When Ag2Pd3S (phase not stated) is measured, the band gap is 0 eV (a metal, no gap). With r²SCAN, we obtain for β-Mn-type Ag2Pd3S a calculated bandgap of 0.00 eV.

With r²SCAN, we obtain for ZnIr3Hf4 (I4/mmm, tetragonal) a calculated bandgap of 0.00 eV.

With HSE, we obtain for C12H12ClCuN5O6 (P-1, triclinic) a calculated bandgap of 3.76 eV.

With HSE, we obtain for V2PaCsO7 (P4/mmm, tetragonal) a calculated bandgap of 2.19 eV.

With HSE, we obtain for PaRb3Ge2O8 (P-3m1, trigonal) a calculated bandgap of 4.51 eV.

With HSE, we obtain for InCu2DyO4 (P-3m1, trigonal) (remark: 4f levels left out) a calculated bandgap of 1.90 eV.

Calculations on Ti2HfSr3O9 (P-3m1, trigonal) with GW (G₀W₀@r2SCAN) yield a calculated bandgap of 4.22 eV.

Calculations on SnTiF6 (C2/m, monoclinic) with HSE yield a calculated bandgap of 3.80 eV.

Calculations on SrCa7Mn5Ti3O22 (P1) with HSE yield a calculated bandgap of 1.53 eV.

With r²SCAN, we obtain for Mg3K2F8 (C2/m, monoclinic) a calculated bandgap of 7.35 eV.

With HSE, we obtain for Ta3YN6 (P21/m, monoclinic) a calculated bandgap of 1.30 eV.

With HSE, we obtain for Pa6BCl15 (Im-3m, cubic) a calculated bandgap of 0.77 eV.

With r2SCAN+U+rVV10, we obtain for Tl2MnBr4Cl2 (I4/mmm) a calculated bandgap of 0.41 eV.

Calculations on Ag4ZrSe4 (I-42m) with HSE yield a calculated bandgap of 1.94 eV.

With HSE, we obtain for KCs2HTe (P4/mmm, tetragonal) a calculated bandgap of 2.40 eV.

With HSE, we obtain for ZrCaCl6 (C2/m, monoclinic) a calculated bandgap of 4.59 eV.